monoclinic zirconia, Zr-site Ta neighboring Zr-site Al, charge -1, spin 1/2, about C1 symmetry, nucleus: O with 1 Al at 2.08 Å, 2 Zr at 2.15 to 2.46 Å and 1 Ta at 2.23 Å, 2.23 Å from the atom with the most spin; r2SCAN on HSE06 geometries (remark: in a test radical the isotropic part was over 25% off the all-electron value); isotropic ¹⁷O hyperfine coupling a: -3.47 MHz; axial ¹⁷O hyperfine coupling b (A∥ = a + 2b): -3.45 MHz
Ir(111) clean surface, reaction WF6 → WF5* + F* (dissociative adsorption), lateral cell area of 1.02 nm²; r2SCAN+rVV10; zero-point correction to the adsorption energy before reaction: 0.00 eV; zero-point correction to the reaction energy (from the separated reactants to the product): -0.02 eV
amorphous In-Ga-Zn oxide (In:Ga:Zn = 5:1:6), Zn atom (bonded to 5 O at 1.98 to 2.47 Å), defect-free, quenched sample 6; r2SCAN with semicore states (remark: such values missed their lab check; a learned potential made the glass); quadrupole coupling C_Q of ⁶⁷Zn: -23.5 MHz
amorphous In-Ga-O with In:Ga = 3:1, metal atom (of those within 4 Å) whose 1s level changes most at an O vacancy (charge +2); LAK on r2SCAN geometries (remark: such values missed their lab check, which had only other elements; a learned potential made the glass; some sites aren't minima in HSE06; some sites include a lasting rearrangement of the glass); size of the quadrupole coupling C_Q of ¹¹⁵In (mean over 27 sites where that is In): 251 MHz; size of the quadrupole coupling C_Q of ¹¹⁵In (lowest of 27 sites where that is In): 91 MHz; size of the quadrupole coupling C_Q of ¹¹⁵In (highest of 27 sites where that is In): 448 MHz; scatter (1σ) of the size of the quadrupole coupling C_Q of ¹¹⁵In (over 27 sites where that is In): 86 MHz; size of the quadrupole coupling C_Q of ¹¹⁵In (mean over the 6 sites where it's bonded to 4 O): 300 MHz; size of the quadrupole coupling C_Q of ¹¹⁵In (mean over the 16 sites where it's bonded to 5 O): 253 MHz
monoclinic hafnium oxide, Hf-site Mg neighboring O-site C, charge 0, spin 1, on the O site with 3 Hf at a mean 2.08 Å, about C1 symmetry, nucleus: Mg with 6 O at 1.99 to 2.31 Å and 1 C at 2.36 Å, part of the defect, 2.36 Å from the atom with the most spin; r2SCAN on HSE06 geometries (remark: the ground state is unsure; the sign means little, as η is near 1); quadrupole coupling eQVzz/h of ²⁵Mg: 3.97 MHz
W diffusion along the (21-31) twin boundary in hcp Ru; RPBE (remark: the same calculation in r2SCAN missed its lab check); migration barrier of the pair of substitutional W and a vacancy on Ru sites (along [-12-1-3]): 1.82 eV; migration barrier of the pair of substitutional W and a vacancy on Ru sites (in the plane, perpendicular to [-12-1-3]): 1.82 eV; migration barrier of the W interstitial or interstitialcy (along [-12-1-3]): 1.43 eV; migration barrier of the W interstitial or interstitialcy (in the plane, perpendicular to [-12-1-3]): 1.82 eV
CdS in P63mc, wurtzite structure, in tension along [0001], other stresses relaxed; r2SCAN; distance between the Cd-S neighbours that the load stretches most (at 0% tensile strain): 2.549 Å; distance between the Cd-S neighbours that the load stretches most (at 1% tensile strain): 2.554 Å; distance between the Cd-S neighbours that the load stretches most (at 2.5% tensile strain): 2.563 Å; distance between the Cd-S neighbours that the load stretches most (at 5% tensile strain): 2.584 Å; distance between the Cd-S neighbours that the load stretches most (at 7.5% tensile strain): 2.611 Å; distance between the Cd-S neighbours that the load stretches most (at 10% tensile strain): 2.646 Å
Si on As's site near the interface of Al2O3 on As-terminated In0.5Ga0.5As(001), 3.8 Å into the In0.5Ga0.5As from interface 1, the upper As-terminated (001) face of In0.5Ga0.5As against Al2O3; r2SCAN (remark: one site in one model; shallow levels aren't counted); stable charge across the gap of In0.5Ga0.5As: -1 e
rock-salt PbSe in Fm-3m, H on Se's site, with the pure elements as reservoirs; r2SCAN+rVV10 with HSE06 band edges (remark: not checked against measurements); formation energy with Fermi level in mid gap: 2.45 eV; most stable charge with Fermi level in mid gap: 1 e
reaction MoCp2Cl2* + Al* → MoCp2Cl* + AlCl* on Mo(110) precovered with 14.3 Al per nm², lateral cell area: 1.75 nm²; rev-vdW-DF2 (remark: this method missed its lab check on clean surfaces' barriers; the barrier may be too high, as the path starts above the reactants' lowest state; a lower path, on which other bonds change too, may exist); activation barrier from the separately adsorbed reactants: 0.78 eV
In-Ga-Zn oxide (amorphous, 1:4:1 metal atomic ratio), O atom (bonded to 2 Ga and 1 Zn; 2.66 Å from the defect) at an O vacancy holding one H (charge +1; as H on metal; the missing O was bonded to 1 In, 1 Ga and 1 Zn; nearest metals Ga at 1.9 Å, In at 2.1 Å, Zn at 2.2 Å, Ga at 3.5 Å and Zn at 3.6 Å); LAK on r2SCAN geometries (remark: such values missed their lab check; a learned potential made the glass); quadrupole coupling C_Q of ¹⁷O: 4.46 MHz
a-SiO2 on a-InGaZnO4, O vacancy with added N (charge +5; 2.1 Å into the amorphous InGaZnO4 from the interface; nearest its centre are N at 0.0 Å, O at 1.2 Å and O at 1.3 Å) in a stack; PBEsol on HSE06 geometries (remark: atoms' shifts narrowly missed their lab check; one small model of the interface; includes a wider rearrangement of the stack; an unsure alignment; atoms move off their sites; the passivant doesn't stay bonded at the defect); initial-state O 1s binding-energy shift caused by the defect (one atom 3.0 Å from the defect's centre): 0.58 eV; initial-state In 3d binding-energy shift caused by the defect (one atom 3.2 Å from the defect's centre): 0.49 eV; initial-state O 1s binding-energy shift caused by the defect (one atom 3.2 Å from the defect's centre): 1.17 eV; initial-state Ga 2p binding-energy shift caused by the defect (one atom 3.3 Å from the defect's centre): 0.61 eV; initial-state O 1s binding-energy shift caused by the defect (one atom 3.4 Å from the defect's centre): 1.26 eV; initial-state O 1s binding-energy shift caused by the defect (one atom 3.6 Å from the defect's centre): 0.59 eV